DFT results

| Formula | Case | Theory | Remark | Nuclear quadrupole coupling constant C_Q of ⁷¹Ga [MHz] |
|---|---|---|---|---|
| amorphous InGaZnO4 (cooled at 3 K/ps) | Ga atom (bonded to 5 O; 2.93 Å from the defect) at an O vacancy holding one H (charge -1; as H on metal; the missing O was bonded to 2 Ga and 1 Zn; nearest metals Ga at 1.6 Å, Zn at 1.7 Å, Ga at 2.1 Å, Ga at 3.1 Å and Zn at 3.5 Å) | HSE06 on r²SCAN geometries | such values missed their lab check; a learned potential made the glass; it may ionize in a larger cell; metals trap two of the electrons, and in HSE06 such forms are almost never as stable as charge +1 | -19.5 |